Calculated properties

crystal; space group; system; functional; remark; ΔE_sub [eV]
L12 MnPt3; -; Si dopant on a Mn site (SiMn), site fraction 1/8; r2SCAN+rVV10; -; 0.87
cubic copper palladium nitride; Pm-3m; S dopant on a N site (SN), site fraction 1/8; DFT-PBEsol; -; 1.27
rhombohedral barium chromate(V); R-3m; Ca dopant on a Ba site (CaBa) (6-fold site), site fraction 1/6; DFT-r2SCAN; -; 0.47
L12 PdCu3; Pm-3m; Ir substituting for Pd, 1 in 8; MACE-MPA-0 (machine-learned potential); -; 0.88
TaMo3Ge7Si; Pm; Mn substituting for Mo (next to 9 Ge), 1 in 6; DFT-r2SCAN; -; 1.27
Pd4Ag5; I4/mmm; Mg substituting for Ag (next to 6 Ag and 6 Pd), 1 in 15; DFT-HSE06; doubtful; -1.68
hexagonal HfPtGa; P-62c; Ta dopant on a Hf site (TaHf), site fraction 1/12; DFT-HSE06; doubtful: it includes the strain energy of another functional's geometry; 1.38
rhombohedral Zr2WTi2C5; R3m; Ta dopant on a Zr site (TaZr) (site 1 of 2), site fraction 1/8; r2SCAN+SOC; doubtful: it includes the strain energy of another functional's geometry; 0.05
tetragonal HfTiNi2Ge4; P4mm; vanadium dopant on a Hf site, site fraction 1/4; DFT-HSE06; -; 1.59
2H-niobium disulfide; P63/mmc; C dopant on a S site (CS), site fraction 1/16; SevenNet-l3i5 (machine-learned potential); doubtful: it includes the strain energy of another functional's geometry; 3.70
tetragonal Mg4ScSe5; I4/mmm; Cd dopant on a Mg site (CdMg) (site 2 of 2), site fraction 1/20; DFT-r2SCAN; -; 1.57
SrCu2O2; I41/amd; Zn substituting for Cu, 1 in 12; SevenNet-0 (machine-learned potential); -; -0.60
CaYAgIn; F-43m; Pb substituting for In, 1 in 8; DFT-PBEsol; -; -0.32
tetragonal LaRhC2; P41; Ni dopant on a Rh site (NiRh), site fraction 1/8; DFT-PBEsol; -; 0.17
cubic CeMnNi4; F-43m; Y dopant on a Ce site (YCe), site fraction 1/4; DFT-PBEsol; -; -0.11
monoclinic Co3Se4O10Cl2; C2/m; Ga dopant on a Co site (GaCo) (site 1 of 2), site fraction 1/6; r2SCAN+rVV10; doubtful: it includes the strain energy of another functional's geometry; -0.39
BaLaSi2; P21/m; Lu substituting for Ba, 1 in 8; DFT-HSE06; -; 0.42
tetragonal Rb5NaO2Te; P4/mmm; Cl dopant on a Te site (ClTe), site fraction 1/4; PET-OMat-S (machine-learned potential); -; -1.06
monoclinic ScTl2BiS4; P2/m; Cl dopant on a S site (ClS) (6-fold site), site fraction 1/16; DFT-HSE06; doubtful: it includes the strain energy of another functional's geometry; 0.04
LaIrSn; P31m; In substituting for Sn, 1 in 9; vdW-DF-cx; doubtful: it includes the strain energy of another functional's geometry; 0.57
trigonal Ge5Si; P31m; In dopant on a Si site (InSi), site fraction 1/6; DFT-PBEsol; doubtful; 0.57
tetragonal Ti2VMo5; I4/mmm; Ta dopant on a vanadium site (Ta_{V}), site fraction 1/4; r2SCAN+SOC; -; -0.21
monoclinic Hf2Ti3C4; C2/m; O dopant on a C site (OC) (next to 1 Hf and 5 Ti), site fraction 1/12; DFT-PBEsol; -; -3.96
cubic PtCu3; Pm-3m; Rh dopant on a Pt site (RhPt), site fraction 1/8; PET-OMat-S (machine-learned potential); -; 0.75
BaSi7P10; P1; Ge substituting for P (site 3 of 10), 1 in 20; DFT-HSE06; doubtful: it includes the strain energy of another functional's geometry; 1.55
antiperovskite Ca3SnO; Pm-3m; Se substituting for O, 1 in 7; DFT-PBEsol; -; 3.88
rhombohedral silver indium selenide; R-3m; Zn dopant on an In site (ZnIn), site fraction 1/7; WC; doubtful: it includes the strain energy of another functional's geometry; 0.60
rock-salt GaN; Fm-3m; W substituting for Ga, 1 in 16; DFT-PBEsol; doubtful; 1.94
tetragonal GaAl4P4As; I-4; Si dopant on a P site (SiP), site fraction 1/16; r2SCAN+D3(BJ)-ATM+SOC; doubtful: it includes the strain energy of another functional's geometry; 2.85
orthorhombic molybdenum triiodide; Pmmn; Br dopant on an I site (BrI) (site 2 of 4), site fraction 1/24; N12; doubtful: it includes the strain energy of another functional's geometry; -0.41
Y5NiPb3; P63/mcm; Ag substituting for Ni, 1 in 4; MACE-MPA-0 (machine-learned potential); -; 0.18
monoclinic Rb2PtTe2; C2/m; Fe dopant on a Pt site (FePt), site fraction 1/7; optB88-vdW; doubtful: it includes the strain energy of another functional's geometry; 1.36